Calculated properties

- clean Cu(110), ordered monolayer of the phosphonic acid C10H6F17O3P (R-PO(OH)2 → RPO3H* + ½ H2, R = 1H,1H,2H,2H-perfluorodecyl), Γ = 3.72 molecules nm⁻², 2/cell: BEEF-vdW on rev-vdW-DF2 geometries (remark: this kind of calculation missed its lab check; such changes were mostly too negative; a thicker slab binds a little more weakly) work function change upon coating 1.13 eV
- clean rutile TiO2(110) slab, ordered monolayer of the phosphonic acid C11H26NO3P (R-PO(OH)2 → RPO3H* + H*, R = 11-aminoundecyl, H* on a surface anion), Γ = 5.23 molecules nm⁻², 2/cell: rev-vdW-DF2 (remark: this kind of calculation missed its lab check; sensitive to the slab's thickness; such changes were mostly too negative; not every molecule is bonded to the surface; protons moved, so the layer isn't quite the equation's product) work function change upon coating (vacuum level shift, no band bending) -1.18 eV
- clean Rh(111), ordered monolayer of the phosphonic acid C12H24F3O3P (R-PO(OH)2 → RPO3H* + ½ H2, R = 12,12,12-trifluorododecyl), Γ = 4.02 molecules nm⁻², 1/cell: r2SCAN+rVV10 on rev-vdW-DF2 geometries (remark: this kind of calculation missed its lab check; such changes were mostly too negative) work function change upon coating -0.61 eV
- bare tetragonal W2N(001), of the β-Mo2N type, ordered monolayer of the carboxylic acid C5H10O2 (R-COOH → RCOO* + ½ H2, R = butyl), 5.46 molecules per nm², 1 per cell: r2SCAN+rVV10 on rev-vdW-DF2 geometries (remark: this kind of calculation missed its lab check; such changes were mostly too negative) work function change upon coating -1.52 eV
- clean Pd(111), ordered monolayer of the thiol C10H5F17S (R-SH → RS* + ½ H2, R = 1H,1H,2H,2H-perfluorodecyl), Γ = 3.05 molecules nm⁻², 1/cell: BEEF-vdW on rev-vdW-DF2 geometries (remark: this kind of calculation missed its lab check; r2SCAN+rVV10's magnetism here may be an artefact; such changes were mostly too negative) work function change upon coating 0.22 eV
- clean rutile SnO2(110) slab, ordered monolayer of the phosphonic acid C6H6F9O3P (R-PO(OH)2 → RPO3H* + H*, R = 1H,1H,2H,2H-perfluorohexyl, H* on a surface anion), Γ = 2.33 molecules nm⁻², 1/cell: BEEF-vdW on rev-vdW-DF2 geometries (remark: this kind of calculation missed its lab check; sensitive to the slab's thickness; such changes were mostly too negative; protons moved, so the layer isn't quite the equation's product) work function change upon coating (vacuum level shift, no band bending) 0.05 eV
- bare tetragonal SrTiO3(001), TiO2-ended, ordered monolayer of the thiol C8H18S (R-SH → RS* + H*, R = octyl, H* on a surface anion), Γ = 3.3 molecules nm⁻², 1/cell: BEEF-vdW on rev-vdW-DF2 geometries (remark: this kind of calculation missed its lab check; such changes were mostly too negative) work function change upon coating (vacuum level shift, no band bending) 0.35 eV
- bare wurtzite ZnO(10-10), ordered monolayer of the carboxylic acid C13H23F3O2 (R-COOH → RCOO* + H*, R = 12,12,12-trifluorododecyl, H* on a surface anion), Γ = 3.98 molecules nm⁻², 2/cell: optB88-vdW on rev-vdW-DF2 geometries (remark: this kind of calculation missed its lab check; such changes were mostly too negative) work function change upon coating (vacuum level shift, no band bending) 0.64 eV
- bare Ag(111), ordered monolayer of the phosphonic acid C10H6F17O3P (R-PO(OH)2 → RPO3* + H2, R = 1H,1H,2H,2H-perfluorodecyl), 2.78 molecules per nm², 1 per cell: BEEF-vdW on rev-vdW-DF2 geometries (remark: this kind of calculation missed its lab check; such changes were mostly too negative) work function change upon coating 2.21 eV
- bare NiAl(110), ordered monolayer of the carboxylic acid C13H10O2 (R-COOH → RCOO* + ½ H2, R = biphenyl-4-yl), 3.46 molecules per nm², 2 per cell: rev-vdW-DF2 (remark: this kind of calculation missed its lab check; such changes were mostly too negative) work function change upon coating -1.76 eV
- clean Co(0001), ordered monolayer of the thiol C11H25NS (R-SH → RS* + ½ H2, R = 11-aminoundecyl), Γ = 5.44 molecules nm⁻², 2/cell: rev-vdW-DF2 (remark: this kind of calculation missed its lab check; such changes were mostly too negative) work function change upon coating -1.59 eV
- unpassivated (010) face of β-Ga2O3, ordered monolayer of the carboxylic acid C9H18O2 (R-COOH → RCOO* + H*, R = octyl, H* on a surface anion), Γ = 1.46 molecules nm⁻², 1/cell: optB88-vdW on rev-vdW-DF2 geometries (remark: this kind of calculation missed its lab check; such changes were mostly too negative) work function change upon coating (vacuum level shift, no band bending) -1.28 eV
- clean Ti(0001), ordered monolayer of the carboxylic acid C7H6O2 (R-COOH → RCOO* + ½ H2, R = phenyl), Γ = 3.37 molecules nm⁻², 1/cell: rev-vdW-DF2 (remark: this kind of calculation missed its lab check; r2SCAN+rVV10's magnetism here may be an artefact; such changes were mostly too negative; a carboxylate has bent over, and binds through its carbon too; without spin, though the layer may be magnetic) work function change upon coating -1.25 eV
- bare Au(111), ordered monolayer of the sulfonic acid C6H6O3S (R-SO3H → RSO3* + ½ H2, R = phenyl), 3.43 molecules per nm², 1 per cell: BEEF-vdW on rev-vdW-DF2 geometries (remark: this kind of calculation missed its lab check; such changes were mostly too negative; without the herringbone reconstruction) work function change upon coating -1.21 eV
- unpassivated (001) face of β-Mo2N, ordered monolayer of the amine C8H19N (R-NH2 → RNH2*, R = octyl), Γ = 5.54 molecules nm⁻², 1/cell: r2SCAN+rVV10 on rev-vdW-DF2 geometries (remark: this kind of calculation missed its lab check; r2SCAN+rVV10's magnetism here may be an artefact; such changes were mostly too negative) work function change upon coating -2.54 eV
- clean Ir(111), ordered monolayer of the thiol C11H24OS (R-SH → RS* + ½ H2, R = 11-hydroxyundecyl), Γ = 4.49 molecules nm⁻², 2/cell: rev-vdW-DF2 (remark: this kind of calculation missed its lab check; such changes were mostly too negative) work function change upon coating -2.37 eV
- clean Ni(111), ordered monolayer of the carboxylic acid C12H24O3 (R-COOH → RCOO* + ½ H2, R = 11-hydroxyundecyl), Γ = 3.85 molecules nm⁻², 1/cell: rev-vdW-DF2 (remark: this kind of calculation missed its lab check; such changes were mostly too negative) work function change upon coating -0.82 eV
- pristine (001) facet of monoclinic-phase ZrO2, ordered monolayer of the alcohol C18H38O (R-OH → RO* + H*, R = octadecyl, H* on a surface anion), Γ = 2.48 molecules nm⁻², 2/cell: BEEF-vdW on rev-vdW-DF2 geometries (remark: this kind of calculation missed its lab check; such changes were mostly too negative; the surface may rebuild to a lower form) work function change upon coating (vacuum level shift, no band bending) -1.08 eV
- bare RuAl(110), ordered monolayer of the thiol C11H24OS (R-SH → RS* + ½ H2, R = 11-hydroxyundecyl), 5.32 molecules per nm², 2 per cell: r2SCAN+rVV10 on rev-vdW-DF2 geometries (remark: this kind of calculation missed its lab check; r2SCAN+rVV10's magnetism here may be an artefact; such changes were mostly too negative) work function change upon coating -0.16 eV
- bare α-Al2O3(1-102), ordered monolayer of the sulfonic acid C12H26O3S (R-SO3H → RSO3* + H*, R = dodecyl, H* on a surface anion), 2.74 molecules per nm², 2 per cell: optB88-vdW on rev-vdW-DF2 geometries (remark: this kind of calculation missed its lab check; such changes were mostly too negative) work function change upon coating (vacuum level shift, no band bending) -0.73 eV
- clean Ta(110), ordered monolayer of the alcohol C8H18O (R-OH → RO* + ½ H2, R = octyl), Γ = 4.35 molecules nm⁻², 1/cell: BEEF-vdW on rev-vdW-DF2 geometries (remark: this kind of calculation missed its lab check; such changes were mostly too negative) work function change upon coating -2.25 eV
- clean Al(111), ordered monolayer of the thiol C11H22S (R-SH → RS* + ½ H2, R = undec-10-enyl), Γ = 4.84 molecules nm⁻², 1/cell: r2SCAN+rVV10 on rev-vdW-DF2 geometries (remark: this kind of calculation missed its lab check; such changes were mostly too negative; a thicker slab binds a little more weakly) work function change upon coating -0.72 eV
- clean Pt(111), ordered monolayer of the carboxylic acid C3H6O2 (R-COOH → RCOO* + ½ H2, R = ethyl), Γ = 5 molecules nm⁻², 1/cell: BEEF-vdW on rev-vdW-DF2 geometries (remark: this kind of calculation missed its lab check; such changes were mostly too negative) work function change upon coating -1.98 eV
- bare CoSi2(111), ending in a Si-Co-Si trilayer, ordered monolayer of the thiol C10H5F17S (R-SH → RS* + ½ H2, R = 1H,1H,2H,2H-perfluorodecyl), Γ = 2.73 molecules nm⁻², 1/cell: rev-vdW-DF2 (remark: this kind of calculation missed its lab check; such changes were mostly too negative) work function change upon coating -0.18 eV
- unfunctionalized GaN(10-10), ordered monolayer of the phosphonic acid C11H25O3P (R-PO(OH)2 → RPO3H* + H*, R = undecyl, H* on a surface anion), Γ = 3.04 molecules nm⁻², 1/cell: BEEF-vdW on rev-vdW-DF2 geometries (remark: this kind of calculation missed its lab check; such changes were mostly too negative; protons moved, so the layer isn't quite the equation's product) work function change upon coating (vacuum level shift, no band bending) 0.61 eV
- clean Nb(110), ordered monolayer of the phosphonic acid C8H19O3P (R-PO(OH)2 → RPO3H* + ½ H2, R = octyl), Γ = 4.34 molecules nm⁻², 1/cell: optB88-vdW on rev-vdW-DF2 geometries (remark: this kind of calculation missed its lab check; such changes were mostly too negative; noisy by about 0.05 eV) work function change upon coating -2.30 eV
- clean Mo(110), ordered monolayer of the alcohol C4H10O (R-OH → RO* + ½ H2, R = butyl), Γ = 4.77 molecules nm⁻², 1/cell: optB88-vdW on rev-vdW-DF2 geometries (remark: this kind of calculation missed its lab check; such changes were mostly too negative; noisy by about 0.05 eV) work function change upon coating -2.09 eV
- unfunctionalized MgO(100), ordered monolayer of the sulfonic acid C6H6O3S (R-SO3H → RSO3* + H*, R = phenyl, H* on a surface anion), Γ = 3.79 molecules nm⁻², 2/cell: optB88-vdW on rev-vdW-DF2 geometries (remark: this kind of calculation missed its lab check; such changes were mostly too negative) work function change upon coating (vacuum level shift, no band bending) -0.28 eV
- bare θ-TaN(0001), ending in Ta, ordered monolayer of the amine C12H27N (R-NH2 → RNH2*, R = dodecyl), 5.38 molecules per nm², 2 per cell: optB88-vdW on rev-vdW-DF2 geometries (remark: this kind of calculation missed its lab check; such changes were mostly too negative; noisy by about 0.05 eV) work function change upon coating -3.12 eV